Simulation summary

| compound | space group | theory | average DOS within approximately ±0.4 eV of the Fermi level [states/eV per atom] |
|---|---|---|---|
| CoNi3Si8 | Cmmm | SCAN | 0.186 |